Simulation summary

Formula & Space group & Case & Method & Remark & Result \\
\hline
amorphous phase of In-Ga-Zn-O with 3:2:1 cation stoichiometry & - & In atom (with a share of the trapped electrons; neighbours O at 2.11, 2.18 and 2.21 Å; nearest metal In at 2.88 Å; 1.95 Å from the defect) at an O vacancy holding one H (charge -1; as H on metal; the missing O was bonded to 3 In; nearest metals In at 1.9 Å, In at 2.0 Å, In at 2.4 Å, In at 3.0 Å and Ga at 3.5 Å) & r2SCAN ΔSCF & not checked against measurements; a learned potential made the glass; metals trap two of the electrons, and in HSE06 such forms are almost never as stable as charge +1; without the cell's charged background, about 0.2 eV higher per unit of positive charge & In 3d core-level shift (CLS) from the mean In binding energy in the pristine film -0.17 eV \\
HfO2(-111) (monoclinic, hydroxylated, 2.3 terminal OH nm⁻² + 2.3 bridging OH nm⁻²) & - & N atom (in C4H12N2Sb; bonded to 2 C and Sb, and to Hf of the surface; one of 2 alike) of the adsorbed product of the step O-H* + Sb(NMe2)3 → O-Sb(NMe2)2* + HNMe2, θ = 0.76 nm⁻² & HSE06 ΔSCF on r2SCAN+rVV10 geometries & not checked against measurements; the product may have lower forms; less sure, as electrons probably drifted into a level that the hole pulls down & core-level N 1s binding-energy shift (relative to N bonded to 2 C and Sb in gaseous Sb(NMe2)3) 0.55 eV \\
initially bare Rh(100), after adsorbing 20.9 H per nm² & - & 1.15 nm² cell & r2SCAN+rVV10 & from a provisional projection; its electronic state is in doubt; r2SCAN+rVV10's magnetism here may be an artefact & baseline mean ICOHP per surviving Rh–Rh back bond, prior to modification, surface Rh that goes on to bond 3 added H -1.33 eV; final-state average ICOHP of the unbroken back bonds to Rh of surface Rh atoms having 3 added H neighbors -1.11 eV \\
the reactant complex of the gas-phase abstraction Al(C2H5)3 + H → Al(C2H4)(C2H5)2 + H2 & - & doublet & PW6B95-D3(BJ)//ωB97X-D3(BJ) & not checked against measurements & ΔH(298 K) relative to separated reactants -77.7 kJ mol⁻¹ \\
wurtzite GaN & P63mc & B on Ga's site next to interstitial N, charge +1, Cs symmetry, local vibrational mode: the 3rd highest of 8 & PBEsol at r2SCAN's lattice & - & vibrational frequency in the harmonic approximation 788 cm^-1 \\
initially bare amorphous InGaZnO4, after adsorbing 6.0 HBr per nm² & - & removal of one surface atom as GaBr3(g), 1.16 nm² cell & HSE06//r2SCAN+rVV10 & not checked against measurements; a rebuilt layer, which a real surface needn't reach; an upper bound; one patch of a glass that a learned potential made & ΔE_removal at the most favorable site found, with any ligands drawn from the surface 1.89 eV \\
the reaction CoCp(CO)2* → Co(cyclo[CCHCHCHCH])(CO)2* + H* on Co/Si-terminated CoSi(100) precovered with 2.6 N(CH3)2 per nm² & - & 1.56 nm² cell & optB88-vdW//rev-vdW-DF2 & the same calculation in rev-vdW-DF2 missed its lab check on clean surfaces' barriers; an adsorbed state may be short-lived & energy barrier for the surface reaction from the adsorbed initial state 0.33 eV \\
OH-terminated α-cristobalite SiO2(101) with 4.9 OH nm⁻² as single silanols & - & reaction O-Al(OiPr)2* + H2O → O-Al(OH)(OiPr)* + iPrOH (co-reactant's ligand exchange; following O-H* + Al(OiPr)3 → O-Al(OiPr)2* + iPrOH; the grafted Al is bonded to one O and one OH of the surface), simulation cell of area 1.63 nm² & HSE06-D3(BJ)//r2SCAN+rVV10 & r2SCAN+rVV10 missed its lab check on barriers; the path ends above the lowest product, and the step's own rise may be far lower & overall activation energy (maximum energy increase from any state to any later state, including desorption) 2.10 eV \\
clean (100) facet of the cubic polymorph of TaN (distorted structure) & - & surface Ta atom (bonded to 5 N, and to N of the adsorbate; 0.6 Å below the adsorbate-free surface's top heavy atom) beside intact adsorbed NH3, θ = 0.65 nm⁻² & r2SCAN ΔSCF on r2SCAN+rVV10 geometries & its lab check passed, but had no case like this; the thin slab distorts; the surface is metastable, as it has a lower form; the slab is probably too thin, so it may be 0.4 eV off & XPS chemical shift of Ta 4f7/2 from the substrate component -0.13 eV; initial-state Ta 4f7/2 chemical shift referenced to the substrate signal -0.26 eV; final-state contribution to the Ta 4f7/2 core-level shift relative to the substrate peak 0.13 eV \\
fcc Cu Σ13 (431)[-111] symmetric tilt grain boundary containing P & - & 1 solute atom per 0.98 nm² & RPBE & the same calculation in r2SCAN missed its lab check & E_seg,min (from a bulk Cu substitutional site, negative if bound) -0.77 eV \\
Ga2O3 in the amorphous phase & - & Ga atom (bonded to 4 O and 1 H; to 5 O without the defect; 1.81 Å from the defect) at an O vacancy with one H 2.6 Å away (charge -1; as H on metal; the missing O was bonded to 4 Ga; the metals nearest to the vacant site are Ga at 1.5 Å, Ga at 1.8 Å, Ga at 2.3 Å, Ga at 2.3 Å and Ga at 3.3 Å) & r²SCAN & such values missed their lab check; a learned potential made the glass; metals trap two of the electrons & C_Q(⁷¹Ga) -12.9 MHz; quadrupole asymmetry parameter η 0.64 \\
gallium zinc oxide (amorphous, 1 Ga per 1 Zn) & - & O atom (neighbours Ga at 1.87 Å (which has 4 O), Ga at 1.88 Å (2 O), Zn at 1.93 Å (4 O); 2.73 Å from the defect) at an O vacancy holding one H (charge -1; as H on metal; the missing O was bonded to 2 Ga and 2 Zn; nearest metals Ga at 1.1 Å, Ga at 1.7 Å, Zn at 2.3 Å, Zn at 2.4 Å and Zn at 3.5 Å) & r2SCAN ΔSCF & not checked against measurements; a learned potential made the glass; metals trap two of the electrons; without the cell's charged background, about 0.2 eV higher per unit of positive charge & O 1s core-level shift (CLS) from the mean O binding energy in the pristine film -0.13 eV \\